First-principles data

PBE run on RhSn2 (space group I4/mcm) finished: energy of formation = -0.38 eV/atom